Simulation summary

Task: estimate the r2SCAN+rVV10 result for GaEt3 adsorbed on α-cristobalite SiO2(101) with 4.9 F per nm² (intact molecule, surface coverage 0.61 nm^-2).
Answer: shortest nonbonded Ga···F distance between adsorbate Ga and surface F 2.54 Å and largest Ga-C bond length change upon adsorption 0.010 Å